Computed values

Calculations on an O atom (bonded to 2 In and 2 Zn; 3.40 Å from the defect) at interstitial H (charge +1; as a hydroxyl; nearest metals Zn at 2.4 Å, Zn at 2.6 Å, In at 2.6 Å, In at 2.8 Å and In at 3.0 Å) in amorphous In-Zn mixed oxide with a molar In-to-Zn ratio of 1:1 with r²SCAN (remark: not checked against measurements; a learned potential made the glass; without the cell's charged background, about 0.2 eV higher per unit of positive charge; with the core hole its sign may differ) yield an initial-state O 1s binding-energy shift (relative to its element's mean in the defect-free film) of 0.30 eV and an initial-state O 1s binding-energy shift (relative to the same atom without the defect) of 0.12 eV.
Calculations on cleavage along a (111) plane doped with Ta at Al sites in Al (Fm3̄m) (Ta areal density 3.63 nm⁻², i.e. 1 per 4 in-plane primitive cells, uncharged cell, interlayer spacing 2.30 Å at the cut) with r²SCAN (remark: not checked against measurements) yield a change in the rigid work of separation per Ta atom (from the pure crystal's) of 0.61 eV, a peak traction (in rigid separation) of 15.9 GPa and a relative change in the peak traction (from the pure crystal's) of 16.7 %.
Calculations on the gas-phase ligand exchange ZrF4 + SiH2Cl2 → ZrClF3 + SiH2ClF with PW6B95-D3(BJ)//ωB97X-D3(BJ) (remark: not checked against measurements) yield an activation enthalpy at 298 K (from separated reactants, singlet path) of 28.1 kJ/mol.
With PBEsol ΔSCF on r2SCAN+rVV10 geometries, we obtain for a C atom (bonded to 3 C) of intact adsorbed Pt(MeCp)Me3 on clean TiN(100) (θ = 0.86 nm⁻²) (remark: its lab check passed, but had no case like this; partly dissociated, with a bond stretched by over 18%) a core-level C 1s binding energy (from the Fermi level, calibrated to one measured line) of 284.83 eV.
With HSE06 ΔSCF on r2SCAN+rVV10 geometries, we obtain for a C atom (bonded to H and 2 C) of intact adsorbed acetylacetone (enol) on amorphous Al₂O₃ with 7.2 F atoms/nm² (θ = 0.90 nm⁻²) (remark: its lab check passed, but had no case like this; one small patch, and a learned potential made the glass; the surface is metastable, as it has a lower form) a core-level C 1s binding energy (from the vacuum level of the adsorbate-free surface, calibrated to one measured line) of 291.19 eV.
Calculations on Al_W-V_W pair in WAl₅ (P6₃22) with RPBE (remark: not checked against measurements; its lowest form is Al vacancy plus 2 × Al on W's site) yield a binding energy (positive if they attract) (Al vacancy and 2 × Al on W's site) of 1.08 eV.
With r2SCAN+rVV10, we obtain for the band of the symmetric Ru-O stretch of O bonded to three Ru (2 modes per cell) at the reacting site after the step O2 → O* + O* (O2 dissociates at its O-O bond) on bare ruthenium (0001) substrate (cell covering 1.0 square nanometres) (remark: such values missed their lab check in r2SCAN+rVV10; the product may have lower forms) a harmonic wavenumber (intensity-weighted mean) of 551 cm-1.
Calculations on a Sb-on-N substitution in wurtzite AlN (P6₃mc) (charge 0, atom: Al with 3 N at 1.87 Å and 1 Sb at 2.36 Å, 2.4 Å from the defect) with r2SCAN ΔSCF (remark: such values missed their lab check, which had only other elements) yield a core-level Al 2p binding-energy shift (relative to the perfect crystal) of -0.60 eV, an initial-state part of the Al 2p shift (relative to the perfect crystal) of -0.24 eV and a final-state (screening) part of the Al 2p shift (relative to the perfect crystal) of -0.36 eV.
With r2SCAN-D4//ωB97X-D3(BJ), we obtain for the gas-phase dissociative ionization e⁻ + Rh(C5Me5)(C2H4) → Rh(C5Me5)⁺ + C2H4 + 2 e⁻ (remark: not checked against measurements) a thermochemical threshold energy at 0 K of 7.71 eV.
With r2SCAN+rVV10, we obtain for the reaction O-Si(nPr)(OMe)2* + H2O → O-Si(nPr)(OH)(OMe)* + MeOH (co-reactant's ligand exchange; following O-H* + Si(nPr)(OMe)3 → O-Si(nPr)(OMe)2* + MeOH; the grafted Si is bonded to one O of the surface) on α-cristobalite SiO₂(101) with single silanols (one OH per surface Si) at 4.9 per nm² (cell cross-section 1.63 nm² parallel to the surface) (remark: this method missed its lab check on barriers; a higher saddle may lie on the way) an activation barrier (from the adsorbed state) of 1.30 eV, a transition-state energy (relative to the separated reactants) of 0.55 eV and a reverse barrier (from the adsorbed products) of 1.06 eV.
Calculations on solid Zn(tBu)2 (Pnma molecular crystal, 4 f.u. per primitive cell) with rev-vdW-DF2 (remark: this method missed its lab check on differences between like compounds; melting and decomposition are ignored; this method overstates metal-organics' vapor pressures, on average over tenfold; a very soft mode may overstate the entropy and pressure; this functional's sublimation energies depend on the pseudopotentials) yield a log10 of the vapor pressure in Pa (-25 °C) of 0.1, a log10 of the vapor pressure in Pa (25 °C) of 2.7, a log10 of the vapor pressure in Pa (75 °C) of 4.4 and a sublimation temperature at a vapor pressure of 1 Torr of 286 K.
With r2SCAN-D4//PBE0-D3(BJ), we obtain for the gas-phase reaction PH2(NEt2) → PH2(NHEt) + C2H4 (remark: not checked against measurements) a reaction enthalpy at 298 K of 76.7 kJ/mol.
Calculations on intact adsorbed acetic acid on clean GaAs(110) (θ = 0.74 nm⁻²) with r2SCAN on r2SCAN+rVV10 geometries yield a shift of the vacuum level by the adsorbate (relative to the adsorbate-free surface) of -0.58 eV.
Calculations on wz-AlN:Sr,Sn with 4.17% Sr and 4.17% Sn as percentages of all cation sites (0 GPa, Al₄₄Sr₂Sn₂N₄₈ quasirandom supercell, single configuration) with LDA (remark: the same calculation in r2SCAN+rVV10 missed its lab check) yield an electromechanical coupling kt² of 8.0 %.
Calculations on C on O's site in monoclinic ZrO2 (P21/c) (charge +2, spin 1, on the O site with 3 Zr at a mean 2.09 Å, about C1 symmetry, nucleus: Zr with 6 O at 2.09 to 2.26 Å and 1 C at 2.37 Å, 2.37 Å from the atom with the most spin) with HSE06 (remark: this charge is never the stable one; the ground state is unsure) yield a quadrupole coupling eQVzz/h of ⁹¹Zr of -36.1 MHz, a field-gradient asymmetry η of 0.23, a net spin on the atom (in its Voronoi cell) of 0.082 electrons, a net s spin on the atom (in its PAW sphere) of 0.014 electrons, a net p spin on the atom (in its PAW sphere) of 0.007 electrons and a net d spin on the atom (in its PAW sphere) of 0.044 electrons.
Calculations on the gas-phase dissociative electron attachment e⁻ + GeMe(OMe) → Ge(OMe)⁻ + CH3 with r2SCAN-D4//ωB97X-D3(BJ) (remark: not checked against measurements) yield a thermochemical threshold energy at 0 K of 1.78 eV.
Calculations on electron-impact cracking of LaCl₂I gas to LaCl₂⁺ + I + 2e⁻ with r2SCAN-D4//ωB97X-D3(BJ) (remark: not checked against measurements; includes a large, rough spin-orbit shift) yield a thermochemical threshold energy at 0 K of 9.75 eV.
Calculations on an In atom (neighbours O at 2.05, 2.14, 2.15, 2.18 and 2.35 Å; nearest metal Zn at 2.98 Å; 7.22 Å from the defect) at an O vacancy holding one H (charge 0; as H on metal; the missing O was bonded to 1 In, 1 Ga and 1 Zn; nearest metals In at 2.0 Å, Zn at 2.1 Å, Ga at 2.5 Å, Ga at 3.2 Å and Zn at 3.5 Å) in amorphous 1:2:1 indium-gallium-zinc oxide with LAK on r2SCAN geometries (remark: not checked against measurements; a learned potential made the glass; the isotropic part lacks core polarization; this form is never the stable one in HSE06) yield an isotropic ¹¹⁵In hyperfine coupling of 26.2 MHz, a principal ¹¹⁵In hyperfine value (smallest in size) of 25.1 MHz, a principal ¹¹⁵In hyperfine value (middle in size) of 25.1 MHz and a principal ¹¹⁵In hyperfine value (largest in size) of 28.5 MHz.
Calculations on Mn on Si's site in diamond cubic Si (Fd-3m) (charge 0, spin 3/2, about C3v symmetry, nucleus: Si with 4 Si at 2.35 to 2.37 Å, 3.84 Å from the atom with the most spin, mean of 6 alike) with PBEsol on HSE06 geometries (remark: may be spin-contaminated; the isotropic part lacks core polarization) yield an isotropic ²⁹Si hyperfine coupling a of -4.32 MHz and an axial ²⁹Si hyperfine coupling b (A∥ = a + 2b) of 0.15 MHz.
With HSE06 on r2SCAN geometries, we obtain for an O atom (bonded to 2 In and 1 Ga; 2.79 Å from the defect) at an O vacancy (charge 0; the missing O was bonded to 2 In and 1 Ga; nearest metals In at 1.6 Å, In at 1.8 Å, Ga at 2.8 Å, In at 3.2 Å and In at 3.9 Å) in amorphous 4:1:1 indium-gallium-zinc oxide (remark: such values missed their lab check; a learned potential made the glass; includes a lasting rearrangement of the glass) a quadrupole coupling C_Q of ¹⁷O of -4.39 MHz.
Calculations on an O atom (bonded to 3 In and 1 Ga; 2.58 Å from the defect) at an O vacancy (charge +2; the missing O was bonded to 4 In; nearest metals In at 2.4 Å, Ga at 2.4 Å, In at 2.6 Å, In at 2.7 Å and In at 2.7 Å) in amorphous 3:1:1 indium-gallium-zinc oxide with LAK on r2SCAN geometries (remark: such values missed their lab check; a learned potential made the glass; the structure isn't a minimum in HSE06) yield a quadrupole coupling C_Q of ¹⁷O of 1.79 MHz.
With HSE06, we obtain for orthorhombic RuZrP (structure optimized with r2SCAN, axes chosen so that c > a > b) a mean Fermi velocity of 3.65 ×10⁵ m/s.
Calculations on wurtzite GaN with Ge on 18.8% of the cation sites and compensating vacancies on 6.25% of the cation sites (stress-free, one quasi-random Ga36Ge9N48 cell, uniform polarization reversal through the layered hexagonal structure) with r2SCAN+rVV10 yield a mean travel of the anions relative to the cations of 1.272 Å and an effective charge of an anion over its travel of -2.98 e.
Calculations on aqueous [Au(NH3)(OH)(H2O)2]²⁺ (square planar, singlet) with B3LYP-D4/C-PCM with 12 explicit outer waters yield a mean bond length from Au to ammonia of 2.015 Å, a mean bond length from Au to hydroxide of 1.967 Å, a mean bond length from Au to water of 2.040 Å, a number of hydrogen bonds donated to the outer waters of 7 and a number of hydrogen bonds accepted from the outer waters of 1.
Calculations on the gas-phase reaction Ga(EtCp)3 → Ga(EtCp)2 + EtCp with PBE0-D3(BJ) yield a shortest Ga-C distance to the leaving ligand in the reactant of 2.019 Å, a longest Ga-C distance to the leaving ligand in the reactant of 3.349 Å, a total Wiberg-Mayer bond order to the leaving ligand of 0.90, a relaxed force constant of the bond that breaks of 168 N/m, a Bader charge on the leaving ligand in the reactant of -0.44 e and an electronic dissociation energy to unrelaxed fragments of 315 kJ/mol.
With r2SCAN+rVV10 on rescaled rev-vdW-DF2 geometries, we obtain for oxygen in-diffusion at Rh(111) (O areal density 1.8 nm⁻², from the energetically preferred site in the top 2.15 Å to that 2.15–4.3 Å below the surface) (remark: the slab may have a lower magnetic state) an overall barrier (without zero-point energy) of 2.42 eV.
Calculations on the reaction triazole → C2H2N3* + H* (by N-H scission; triazole = 1,2,4-triazole) on amorphous HfO2 with 6.7 OH per nm² (1.19 nm² cell, gas at 10 Pa) with transition-state theory on r2SCAN+rVV10 (remark: this method missed its lab check on sticking probabilities; one patch of a glass that a learned potential made; the product can fall back, so it assumes a further step that takes 1 s; with estimated vibrations) yield a log10 of the net rate per site in s⁻¹, ignoring competing reactions (150 °C) of -3.5, a log10 of the net rate per site in s⁻¹, ignoring competing reactions (250 °C) of -3.0, a log10 of the net rate per site in s⁻¹, ignoring competing reactions (350 °C) of -4.2 and a log10 of the net rate per site in s⁻¹, ignoring competing reactions (450 °C) of -5.5.
Calculations on SiH₄ on GaN(0001) carrying Cl at a 3:4 ratio to the top Ga atoms (intact molecule, surface coverage 0.95 nm^-2) with r2SCAN+rVV10 (remark: the slab has an unscreened polarization field) yield a deformation energy of the surface of 0.00 eV, a deformation energy of the adsorbate of 0.00 eV, an interaction energy of the deformed adsorbate and surface of -0.15 eV, a nonlocal dispersion term of the adsorption energy of -0.12 eV, a zero-point energy change on adsorption of 0.03 eV and a highest harmonic wavenumber of the adsorbate of 2240 cm-1.
With RPBE on r2SCAN geometries, we obtain for glide by [001] on the (110) slip plane of AlNi (Pm3̄m) (stretched by 3% perpendicular to the plane, with the work term for that constant stress included) (remark: not checked against measurements) a unstable stacking fault energy (relaxed only along the normal) of 824 mJ/m².
Calculations on atomic F adsorbed on Si-terminated C54-TiSi2(111) with optB88-vdW//rev-vdW-DF2 (remark: the same calculation in rev-vdW-DF2 missed its lab check) yield an adsorption energy (negative if bound) of -5.01 eV and a formation energy (against HF(g) and H2(g)) of -1.22 eV.
Calculations on rutile TiO₂ with 2 Ti replaced by In and 1 oxygen vacancy in a supercell of 12 formula units (stress-free Pm cell, most stable ordering found, in the frame of the ideal rutile cell with a ≤ b) with r2SCAN+rVV10 (remark: not checked against measurements; the rutile cell can't hold a distortion that may lower it) yield a lattice constant a of 4.640 Å, a lattice constant b of 4.640 Å, a lattice constant c of 3.043 Å, a volume per formula unit of 32.72 Å³ and a largest deviation of a cell angle from 90° of 2.6 degrees.
Calculations on the gas-phase dissociative ionization e⁻ + InBr3(OMe2) → InBr3⁺ + Me2O + 2 e⁻ with ωB97M-V//ωB97X-D3(BJ) (remark: not checked against measurements) yield a thermochemical threshold energy at 0 K of 11.16 eV.